DFT results

At the r2SCAN+rVV10 level, MnRhBi2Sb [Cmmm] (remark: with spin-orbit coupling) shows an E_compound − E_competing phases of 125 meV/atom.